DFT results

formula; space group; system; method; remark; result
tetragonal Ni5GaSe8; #119; neutral Ni_i center, supercell size: 28 atoms; MGGAC; -; density of states within about 0.4 eV of the Fermi level 0.638 states/eV per atom
Mn2Pd6Ag; C2/m; -; GGA-PBEsol; not the ground state; bulk modulus 169 GPa
trigonal Ca3Al3Si2NbO14; #150; Ge_Al center, substitution level 1/6; r2SCAN+rVV10; -; "net spin moment of the cell 1 μB; largest spin moment on one atom 0.238 μB"
Ca2Sn2AsP; -; slab cut parallel to the (110) plane, ca. 12 Å thick, outermost calcium exchanged for barium; HSE06; -; density of states within about 0.2 eV of the Fermi level 0.212 states/eV per atom
cubic Zr3V3C; #227; Si_C center, substitution level 1/4; GGA-PBEsol; -; density of states within about 0.4 eV of the Fermi level 1.219 states/eV per atom
CuAu-ordered copper aluminium diselenide; #115; Zn_Cu center, substitution level 1/8; MS-B86bl; -; largest spin moment on one atom 0.044 μB
Mo3N2; R-3c; (10-11) surface, 6.2 Å film; HSE06; -; density of states within about 0.2 eV of the Fermi level 0.451 states/eV per atom
monoclinic TiV2Se6; #12; nanosheet, 1L nanosheet; LDA; -; theoretical band gap 0.0 eV
CoPt4Pd; P4/mmm; (110) surface, 7.7 Å film; v2-sregTM; -; "density of states within about 0.2 eV of the Fermi level 1.154 states/eV per atom; spin polarisation near the Fermi level -13.52 %; largest spin moment on one atom 2.168 μB"
monoclinic gold(III) phosphate; #15; Se_O center (site 2 of 2), Se doping level: 6.25%; HSE06; doubtful; theoretical widest gap near the Fermi level 2.345 eV
orthorhombic InGa2Al2N5; #44; neutral In_Ga center, 30 atoms per supercell, pure elements as reference; MACE-MPA-0 (machine-learned potential); -; formation energy 1.4 eV
tetragonal TaCu; #129; (101) surface, 10.4 Å slab; vdW-DF3-opt1; doubtful: it includes the strain energy of another functional's geometry; surface energy 2.6 J/m²
monoclinic NbMoWSe6; #8; -; r2SCAN+D3(BJ); -; "density of states within about 0.4 eV of the Fermi level 0.359 states/eV per atom; energy of mixing from NbMo2Se6 and NbW2Se6 in the Cm structure -0.845 meV/atom"
tetragonal Zn3Ga2Ge3N8; #81; neutral Vac_Ga center (site 2 of 2), 32 atoms per supercell, pure elements as reference; PET-OMat-S+D3(BJ) (machine-learned potential); -; formation energy 6.5 eV
Hf3Ti3C2N4; P4mm; Se substituting for N (site 3 of 4), 1 in 16; HSE06; doubtful; substitution energy 3.2 eV
tetragonal SrZnAsF; #129; -; r²SCAN; -; volume 19 Å³ per atom
monoclinic PbSn5Te6; #12; (010) surface, 20.1 Å slab; GGA-PBEsol; -; work function 4.4 eV
monoclinic Cs2HfCl4Br2; #12; (010) surface, 14.7 Å slab; r²SCAN; -; surface energy 0.2 J/m²
ScHCl; R-3m; -; HSE06+D3(BJ); -; density of states within about 0.4 eV of the Fermi level 0.189 states/eV per atom
tetragonal TaMoN; #129; (110) surface, 8.7 Å slab; r2SCAN+SOC; -; work function 3.8 eV
tetragonal HfIr4Al3; #123; neutral Vac_Ir center, 32 atoms per supercell, pure elements as reference; rev-vdW-DF2; doubtful: it includes the strain energy of another functional's geometry; formation energy 2.0 eV
La2PtAs; Cmcm; -; r²SCAN; -; formation energy -1.5 eV per atom
orthorhombic CuCoSnS4; #74; Sb_Co center, substitution level 1/4; BEEF-vdW; doubtful: it includes the strain energy of another functional's geometry; substitution energy 1.0 eV
monoclinic dicopper tin trisulfide; #8; -; OFR2; -; density of states within about 0.4 eV of the Fermi level 0.125 states/eV per atom
Zr2CoNiPd2Ge3; Amm2; -; r²SCAN; -; volume 16 Å³ per atom
orthorhombic CoPt2Cu4; #71; (100) surface, 4.0 Å slab; r²SCAN; -; work function 4.6 eV
tetragonal MgV2O4; #141; Au_Mg center, substitution level 1/4; PBEsol+DMFT; not the ground state; "largest lasting moment of a d shell in the paramagnet 1.906 μB; largest instantaneous moment of a d shell 2.142 μB"
SnSi11; P31m; -; optPBE-vdW; -; "theoretical widest gap near the Fermi level 0.474 eV; theoretical gap between filled and empty levels 0.474 eV"
orthorhombic Pd3As2; #72; (010) surface, 5.1 Å slab; GGA-PBEsol; -; theoretical band gap 0.0 eV
tetragonal In6AsSb5; #99; neutral Vac_In center (next to 2 In and 4 Sb), supercell size: 24 atoms; HSE06; -; density of states within about 0.4 eV of the Fermi level 0.329 states/eV per atom
cubic Fe5Ge3; #229; -; r²SCAN; doubtful; volume 12 Å³ per atom
monoclinic AuIn6Bi2; #10; (110) surface, 7.6 Å slab; MS1; -; density of states within about 0.2 eV of the Fermi level 0.375 states/eV per atom